Y$_3$InS$_6$ (Cmc2$_1$), at the lattice parameters of Bi$_3$InS$_6$ / r2SCAN / average nearest-neighbor distance 2.622 angstrom / mean Y-site bond distance (CN = 7) 2.901 angstrom